DFT results

crystal  symmetry  case  method  remark  result
β-Ge3N4  P63/m  +1% biaxial strain in the (0001) plane  SevenNet-0 (machine-learned potential)  -  elastic strain energy 2.653 meV atom⁻¹; average in-plane stress (tensile positive) 3.301 GPa
Fe1 Ni1 Pd1 Pt1  Pmmm  -3.6% biaxial strain parallel to (001), zero out-of-plane strain  MACE-MPA-0 (machine-learned potential)  -  elastic strain energy 54.95 meV atom⁻¹; average in-plane stress (tensile positive) -20.38 GPa
ordered Sc0.5In0.5N  P4/mmm  +3% uniaxial deformation along [001], cell otherwise fixed  r2SCAN  -  elastic strain energy 9.504 meV atom⁻¹; uniaxial stress (tension positive) 7.927 GPa
TiSi2O6  C222  +1.2% biaxial strain in the (100) plane  LDA  -  elastic strain energy 2.068 meV atom⁻¹; average in-plane stress (tensile positive) 1.940 GPa
trigonal Te  -  biaxially strained by +2% in the (0001) plane  LDA  -  elastic strain energy 3.541 meV atom⁻¹; average in-plane stress (tensile positive) 0.880 GPa
As1 Ga1 In1 P1  Pm  biaxially strained by -1.5% in the (100) plane  PET-OMat-S (machine-learned potential)  -  elastic strain energy 4.797 meV atom⁻¹; average in-plane stress (tensile positive) -2.077 GPa
Ba3 O9 Ti2 Zr1  P4mm  +2% biaxial strain parallel to (001), zero out-of-plane strain  rigid-ion Morse (force field)  doubtful  elastic strain energy 12.18 meV atom⁻¹; average in-plane stress (tensile positive) 6.803 GPa
hexagonal BN  -  uniaxially strained by -1% along [11-20]  rev-vdW-DF2  -  elastic strain energy 2.398 meV atom⁻¹; uniaxial stress (tension positive) -8.529 GPa